Relaxed structures from a DFT study of CH3CH adsorbed on Hf/N-terminated HfN(100)

They can include metastable forms and reference structures, such as a clean host or a free molecule. Learned potentials proposed many of the starting structures, and made any amorphous part.

A slab (C2H4Hf40N40), relaxed in rev-vdW-DF2 with the first 40 atoms held:
86
Lattice="10.1277 0 0 0 10.1277 0 0 0 25" pbc="T T F"
N 0.01 0 6
Hf 5.074 0 6
N 3.048 1.013 6
Hf 8.112 1.013 6
Hf 1.023 2.026 6
N 6.087 2.026 6
Hf 4.061 3.038 6
N 9.125 3.038 6
N 2.035 4.051 6
Hf 7.099 4.051 6
Hf 0.01 5.064 6
N 5.074 5.064 6
Hf 3.048 6.077 6
N 8.112 6.077 6
N 1.023 7.089 6
Hf 6.087 7.089 6
N 4.061 8.102 6
Hf 9.125 8.102 6
Hf 2.035 9.115 6
N 7.099 9.115 6
Hf 0.01 0 8.265
N 5.074 0 8.265
Hf 3.048 1.013 8.265
N 8.112 1.013 8.265
N 1.023 2.026 8.265
Hf 6.087 2.026 8.265
N 4.061 3.038 8.265
Hf 9.125 3.038 8.265
Hf 2.035 4.051 8.265
N 7.099 4.051 8.265
N 0.01 5.064 8.265
Hf 5.074 5.064 8.265
N 3.048 6.077 8.265
Hf 8.112 6.077 8.265
Hf 1.023 7.089 8.265
N 6.087 7.089 8.265
Hf 4.061 8.102 8.265
N 9.125 8.102 8.265
N 2.035 9.115 8.265
Hf 7.099 9.115 8.265
Hf 5.087 0.025 10.534
Hf 8.104 1.043 10.509
Hf 1.005 2.039 10.535
Hf 4.08 3.025 10.536
Hf 7.108 4.019 10.508
Hf 10.124 5.039 10.536
Hf 3.033 6.077 10.529
N 1.013 7.082 10.547
Hf 6.078 7.092 10.514
N 4.071 8.109 10.548
Hf 9.134 8.101 10.515
Hf 2.05 9.114 10.531
N 0.012 0.001 10.561
N 3.043 1.014 10.572
N 6.095 2.03 10.614
N 9.117 3.033 10.614
N 2.041 4.05 10.572
N 5.072 5.063 10.559
N 8.107 6.073 10.559
N 7.104 9.119 10.561
N 8.147 0.91 12.687
Hf 3.064 1.008 12.726
Hf 2.021 4.055 12.726
N 7.063 4.157 12.677
Hf 5.061 5.085 12.7
Hf 8.109 6.09 12.698
Hf 1.031 7.094 12.704
Hf 4.05 8.098 12.704
Hf 7.1 9.102 12.7
Hf 0.026 10.108 12.703
N 6.084 7.091 12.841
N 9.127 8.101 12.844
N 5.092 0.017 12.851
N 1.008 2.027 12.852
N 4.079 3.038 12.856
N 10.117 5.045 12.857
N 3.04 6.072 12.863
N 2.044 9.12 12.864
Hf 6.16 2.049 12.954
Hf 9.053 3.007 12.954
C 7.603 2.535 14.713
H 7.92 1.588 15.201
H 6.941 4.552 15.277
C 7.248 3.598 15.757
H 6.406 3.309 16.416
H 8.088 3.856 16.43

A slab (C2H4Hf40N40), relaxed in rev-vdW-DF2 with the first 40 atoms held:
86
Lattice="10.1277 0 0 0 10.1277 0 0 0 25" pbc="T T F"
N 0.01 0 6
Hf 5.074 0 6
N 3.048 1.013 6
Hf 8.112 1.013 6
Hf 1.023 2.026 6
N 6.087 2.026 6
Hf 4.061 3.038 6
N 9.125 3.038 6
N 2.035 4.051 6
Hf 7.099 4.051 6
Hf 0.01 5.064 6
N 5.074 5.064 6
Hf 3.048 6.077 6
N 8.112 6.077 6
N 1.023 7.089 6
Hf 6.087 7.089 6
N 4.061 8.102 6
Hf 9.125 8.102 6
Hf 2.035 9.115 6
N 7.099 9.115 6
Hf 0.01 0 8.265
N 5.074 0 8.265
Hf 3.048 1.013 8.265
N 8.112 1.013 8.265
N 1.023 2.026 8.265
Hf 6.087 2.026 8.265
N 4.061 3.038 8.265
Hf 9.125 3.038 8.265
Hf 2.035 4.051 8.265
N 7.099 4.051 8.265
N 0.01 5.064 8.265
Hf 5.074 5.064 8.265
N 3.048 6.077 8.265
Hf 8.112 6.077 8.265
Hf 1.023 7.089 8.265
N 6.087 7.089 8.265
Hf 4.061 8.102 8.265
N 9.125 8.102 8.265
N 2.035 9.115 8.265
Hf 7.099 9.115 8.265
N 3.042 1.022 10.548
Hf 8.125 1.031 10.536
Hf 0.998 2.038 10.534
Hf 4.059 3.029 10.514
Hf 7.132 4.06 10.508
Hf 10.107 5.056 10.509
Hf 3.05 6.085 10.514
Hf 6.112 7.076 10.536
N 4.068 8.092 10.547
Hf 9.112 8.085 10.535
Hf 2.036 9.13 10.531
Hf 5.074 10.112 10.529
N 6.087 2.023 10.56
N 9.121 3.046 10.614
N 2.031 4.056 10.56
N 5.077 5.059 10.559
N 8.117 6.069 10.614
N 1.021 7.091 10.561
N 7.101 9.12 10.572
N 0.009 10.123 10.573
Hf 0.015 0.016 12.726
Hf 3.052 1.002 12.704
Hf 6.066 2.012 12.701
N 6.993 4.015 12.677
Hf 2.049 4.051 12.7
N 0.113 5.099 12.686
Hf 5.061 5.061 12.698
Hf 1.043 7.105 12.703
Hf 4.057 8.111 12.704
Hf 7.096 9.1 12.726
N 4.06 3.036 12.841
N 3.05 6.078 12.844
N 8.113 1.03 12.857
N 1.006 2.043 12.852
N 6.106 7.069 12.856
N 9.123 8.088 12.851
N 2.03 9.123 12.864
N 5.079 10.119 12.863
Hf 9.102 3.111 12.951
Hf 8.144 6.004 12.957
C 8.616 4.561 14.713
H 9.568 4.867 15.199
H 6.61 3.868 15.278
C 7.559 4.195 15.758
H 7.861 3.364 16.423
H 7.285 5.036 16.423
